| formula | space group | theory | result | lab value |
|---|---|---|---|---|
| orthorhombic Ag(NH3)CN | Pbcm, #57 | r²SCAN+rVV10 shifted to the HSE06 gap | index of refraction for a-polarized light (589 nm) 1.96; real part of the refractive index for E ∥ b at 589 nm 2.01; RI at 589 nm (along c) 2.05 | - |
| AgGaCr2O8 | P-3 | r²SCAN shifted to the HSE06 gap | refractive index for 589 nm light polarised normal to the c axis 2.32; RI at 589 nm (along c) 2.25 | - |
| Cs3TlCo2Br8 | P-3m1 | r²SCAN+U+rVV10 shifted to the HSE06 gap | refractive index for 589 nm light polarised normal to the c axis 1.81; RI at 589 nm (along c) 1.88 | - |
| KCa2AcTe4 | P2/m | r²SCAN+rVV10 shifted to the HSE06 gap | n (λ = 589 nm, E at 33° to c) 2.63; real part of the refractive index for E ∥ b at 589 nm 2.65; n (λ = 589 nm, E at 14° to a) 2.73 | - |
| monoclinic thallium tetrachloroaurate | C2/c, #15 | r²SCAN+rVV10 shifted to the HSE06 gap | n (λ = 589 nm, E at 8° to c) 2.17; real part of the refractive index for E ∥ b at 589 nm 2.25; refractive index (589 nm, nearly ⊥ bc plane) 2.39 | - |
| orthorhombic lithium dihydrogen phosphite | Pna2_1, #33 | r²SCAN shifted to the HSE06 gap | index of refraction for a-polarized light (589 nm) 1.55; real part of the refractive index for E ∥ b at 589 nm 1.56; RI at 589 nm (along c) 1.53 | LiH2PO3 (phase not stated): refractive index 1.571 (single crystal, at 1060 nm, greatest principal value), refractive index 1.535 (single crystal, at 644 nm, least principal value) |
| monoclinic C18H12CuN2O2 | P2_1/c, #14 | r²SCAN+rVV10 shifted to the HSE06 gap | refractive index (589 nm, nearly ⊥ bc plane) 1.98; real part of the refractive index for E ∥ b at 589 nm 2.09; n (λ = 589 nm, E at 7° to c) 2.36 | - |
| tetragonal MgOs2O6 | P4_2/mnm, #136 | r²SCAN shifted to the HSE06 gap | refractive index for 589 nm light polarised normal to the c axis 3.58; RI at 589 nm (along c) 4.69 | - |
| monoclinic LiGaSeS | Cc, #9 | r²SCAN shifted to the HSE06 gap | n (λ = 589 nm, E at 23° to c) 2.32; real part of the refractive index for E ∥ b at 589 nm 2.34; n (λ = 589 nm, E at 60° to a) 2.37 | - |
| Ba4AlNbO8 | Cmmm | r²SCAN shifted to the HSE06 gap | index of refraction for a-polarized light (589 nm) 2.08; real part of the refractive index for E ∥ b at 589 nm 2.06; RI at 589 nm (along c) 2.07 | - |
| monoclinic SnSiF6 | C2/c, #15 | r²SCAN shifted to the HSE06 gap | real part of the refractive index for E ∥ b at 589 nm 1.61; n (λ = 589 nm, E at 40° to c) 1.63; n (λ = 589 nm, E at 27° to a) 1.63 | - |
| orthorhombic Cs2LiTiSb2 | Ibam, #72 | r²SCAN+rVV10 shifted to the HSE06 gap | index of refraction for a-polarized light (589 nm) 3.14; real part of the refractive index for E ∥ b at 589 nm 2.91; RI at 589 nm (along c) 4.04 | - |
| PbSbO(PO4) | P-1 | r²SCAN shifted to the HSE06 gap | n (λ = 589 nm, E at 31° to c) 2.01; refractive index n at 21° from [010] (λ = 589 nm) 2.04; n (λ = 589 nm, E at 34° to a) 2.09 | - |
| LiAcVN3 | Cmcm | r²SCAN shifted to the HSE06 gap | index of refraction for a-polarized light (589 nm) 3.48; real part of the refractive index for E ∥ b at 589 nm 3.08; RI at 589 nm (along c) 3.65 | - |
| CoFe3Cr2(PO4)6 | R3 | r²SCAN+U shifted to the HSE06 gap | refractive index for 589 nm light polarised normal to the c axis 1.93; RI at 589 nm (along c) 1.92 | - |
| triclinic Co3F8·2H2O | P-1, #2 | r²SCAN+U shifted to the HSE06 gap | n (λ = 589 nm, E at 43° to a) 1.66; refractive index n at 44° from [010] (λ = 589 nm) 1.74; refractive index at 589 nm for light polarized nearly perpendicular to the ab plane 1.96 | - |
| orthorhombic AgSeH | Aem2, #39 | r²SCAN+rVV10 shifted to the HSE06 gap | index of refraction for a-polarized light (589 nm) 2.56; real part of the refractive index for E ∥ b at 589 nm 2.60; RI at 589 nm (along c) 2.70 | - |
| rhombohedral Ca3ScRhO6 | R-3c, #167 | r²SCAN shifted to the HSE06 gap | refractive index for 589 nm light polarised normal to the c axis 2.06; RI at 589 nm (along c) 2.23 | - |
| monoclinic C14H12N4PbS2 | Pc, #7 | r²SCAN+rVV10 shifted to the HSE06 gap | n (λ = 589 nm, E at 4° to c) 1.76; refractive index (589 nm, nearly ⊥ bc plane) 1.93; real part of the refractive index for E ∥ b at 589 nm 2.04 | - |
| orthorhombic Ba5I2O12 | Pnma, #62 | r²SCAN shifted to the HSE06 gap | index of refraction for a-polarized light (589 nm) 1.88; real part of the refractive index for E ∥ b at 589 nm 1.89; RI at 589 nm (along c) 1.89 | - |
| BaSr2MgSe4 | Cmcm | r²SCAN+rVV10 shifted to the HSE06 gap | index of refraction for a-polarized light (589 nm) 2.30; real part of the refractive index for E ∥ b at 589 nm 2.30; RI at 589 nm (along c) 2.29 | - |
| orthorhombic BaLuCuSe3 | Cmcm, #63 | r²SCAN+rVV10 shifted to the HSE06 gap | index of refraction for a-polarized light (589 nm) 2.79; real part of the refractive index for E ∥ b at 589 nm 2.70; RI at 589 nm (along c) 2.78 | - |
| triclinic C18H32Cl2N2O4 | P-1, #2 | r²SCAN+rVV10 shifted to the HSE06 gap | n (λ = 589 nm, E at 34° to c) 1.56; n (λ = 589 nm, E at 56° to a) 1.72; refractive index n at 29° from [010] (λ = 589 nm) 1.99 | - |
| tetragonal Rb2PaMoO6 | I4/mmm, #139 | r²SCAN shifted to the HSE06 gap | refractive index for 589 nm light polarised normal to the c axis 2.48; RI at 589 nm (along c) 2.30 | - |
| tetragonal SrBeGeO4 | I-4, #82 | r²SCAN shifted to the HSE06 gap | refractive index for 589 nm light polarised normal to the c axis 1.70; RI at 589 nm (along c) 1.69 | - |
| triclinic C13H10CdFNO5 | P-1, #2 | r²SCAN+rVV10 shifted to the HSE06 gap | n (λ = 589 nm, E at 41° to c) 1.52; n (λ = 589 nm, E at 15° to a) 1.90; refractive index n at 49° from [010] (λ = 589 nm) 1.91 | - |
| rhabdophane-type cerium orthophosphate | - | r²SCAN+U shifted to the HSE06 gap | refractive index for 589 nm light polarised normal to the c axis 1.60; RI at 589 nm (along c) 1.64 | CePO4 (monazite, P21/c): refractive index 1.8 (at 589 nm, single rounded value) |
| rhombohedral K2AmTe3O12 | R-3m, #166 | r²SCAN shifted to the HSE06 gap | refractive index for 589 nm light polarised normal to the c axis 1.81; RI at 589 nm (along c) 1.92 | - |
| monoclinic PbBiO2(NO3) | Cm, #8 | r²SCAN+rVV10 shifted to the HSE06 gap | refractive index at 589 nm for light polarized nearly perpendicular to the ab plane 2.17; n (λ = 589 nm, E at 3° to a) 2.19; real part of the refractive index for E ∥ b at 589 nm 2.20 | - |
| tetragonal CeNF | P4/nmm, #129 | r²SCAN shifted to the HSE06 gap | refractive index for 589 nm light polarised normal to the c axis 3.15; RI at 589 nm (along c) 2.70 | - |
| trigonal CoPaI6 | P-31m, #162 | r²SCAN+U+rVV10 shifted to the HSE06 gap | refractive index for 589 nm light polarised normal to the c axis 2.73; RI at 589 nm (along c) 4.11 | - |
| rhombohedral MgNiF6 | R-3m, #166 | r²SCAN+U+rVV10 shifted to the HSE06 gap | refractive index for 589 nm light polarised normal to the c axis 1.65; RI at 589 nm (along c) 1.79 | - |